DFT results

According to vdW-DF-cx, WMoTe4 (Pmma) has a magnetization M of 0.00 μB per atom. At the r2SCAN+rVV10 level, GaSnBi (I4mm) shows a magnetization M of 0.00 μB per atom. According to r2SCAN+rVV10, GaAlS3 (P3c1) has a magnetization M of 0.00 μB per atom. According to DFT (r2SCAN), CaZrO3 (R-3) has a magnetization M of 0.00 μB per atom.